Computed values

| Formula | Space group | System | Functional | Remark | Surface energy per unit area [J m-2] |
|---|---|---|---|---|---|
| (110) TiMn2S4 surface | C2/m | 9.4 Å film | GGA-PBEsol | - | 0.82 |
| (100) K3OBr surface | P4/mbm | 7.3 Å film | r²SCAN+D3(BJ)-ATM | - | 0.36 |
| (0001) AgPd2Sc4 surface | R-3m | 7.4 Å film | r²SCAN | - | 1.05 |
| Sr5AgZn4 | P4/mmm | (101) surface, 3.7 Å film | SevenNet-l3i5 (machine-learned potential) | - | 0.44 |
| (110) Al3Au2Ba surface | C2/m | 8.4 Å film | GGA-PBEsol | - | 1.02 |
| LaCuO3 | P21/c | (100) surface, 12.8 Å film | HSE | - | 0.69 |
| (110) CaSr4Ba surface | P4/mmm | 10.0 Å film | r²SCAN+SOC | doubtful: it includes the strain energy of another functional's geometry | 0.39 |
| (100) RhZnYGe2 surface | I-4m2 | 4.0 Å film | r²SCAN+rVV10 | - | 1.52 |